{"compound": "pristine W(110)", "system": "O atom (bonded to H and C, and to W of the surface) of intact adsorbed iPrOH, surface concentration Γ = 0.88 nm⁻²", "method": "r²SCAN+rVV10", "oxygen–hydrogen bond length [Å]": 0.97, "oxygen–carbon bond length [Å]": 1.47, "O–W bond length to the surface [Å]": 2.17, "height above the topmost non-hydrogen atom of the adsorbate-free surface [Å]": 2.3}
{"compound": "zinc-blende Ge0.5Si0.5", "system": "Ru dopant on a Si site (RuSi), ordered structure, neutral charge state, defect concentration 1×10²⁰ cm⁻³", "method": "PBEsol (partly with r²SCAN force constants) + T-matrix and Boltzmann transport", "remark": "the same calculation in r2SCAN missed its lab check; from a small supercell, whose images affect the defect strongly; the real, disordered material conducts heat much less well", "mean phonon-defect scattering rate at 0.5 THz (force-constant perturbation only) [ns⁻¹]": 0.0070, "mean phonon-defect scattering rate at 1 THz (force-constant perturbation only) [ns⁻¹]": 0.12, "mean phonon-defect scattering rate at 1.5 THz (force-constant perturbation only) [ns⁻¹]": 0.78, "mean phonon-defect scattering rate at 2 THz (force-constant perturbation only) [ns⁻¹]": 8.3, "mean phonon-defect scattering rate at 3 THz (force-constant perturbation only) [ns⁻¹]": 61, "mean phonon-defect scattering rate at 4 THz (force-constant perturbation only) [ns⁻¹]": 56}